Simulation summary

TiNb3Ga2N2 [P3m1] by r2SCAN → E_form -0.94 eV per atom
strontium phosphide SrP2 [P21/m, no. 11] by r2SCAN → Im ε_inter at ħω = 3 eV 5.3, Im ε_inter at ħω = 5 eV 9.5
niobium silicide NbSi [Pnma, no. 62] by r2SCAN → shear modulus 103 GPa, elastic modulus 262 GPa, Poisson's ratio 0.28, density ρ 6.54 g/cm³, B 196 GPa, universal anisotropy 0.44
magnesium cadmium telluride MgCd4Te5 [R3m, no. 160] by r2SCAN → electronic band gap at the r2SCAN level without SOC 1.44 eV
indium niobium sulfide InNbS2 [P63/mmc, no. 194] by r2SCAN → average volume per atom 20.9 Å3/atom
lanthanum nickel aluminum silicide La2NiAl6Si4 [R-3m, no. 166] by r2SCAN → C11 166 GPa, C12 46.5 GPa, C13 48.3 GPa, C33 157 GPa, C44 47.7 GPa, C14 12.7 GPa
sodium iron oxide NaFe2O3 [P21/m, no. 11] by r²SCAN+U → average QTAIM atomic volume of Na 7.6 Å3, average QTAIM atomic volume of Fe 8.6 Å3, average QTAIM atomic volume of O 12.8 Å3
intermetallic Sr3CaMg [C2/m, no. 12] by r2SCAN → nearest-neighbour bond length d(Sr–Mg) 3.62 Å, nearest-neighbour bond length d(Sr–Ca) 3.99 Å